| Compound | Space group | Method | Remark | top zone-centre optical mode [cm⁻¹] |
|---|---|---|---|---|
| Sr2TlTaO6 | C2/m, monoclinic | MACE-MPA-0 (machine-learned potential) | without LO-TO splitting | 725 |
| V2Ru5Ir | Amm2, orthorhombic | PBEsol | without LO-TO splitting | 252 |